With r2SCAN meta-GGA, we obtain for Au1 In2 [C2/m, no. 12] a reflectance (450 nm) of 76 %, a reflectance (550 nm) of 74 %, a reflectance (633 nm) of 72 % and a reflectance (650 nm) of 72 %.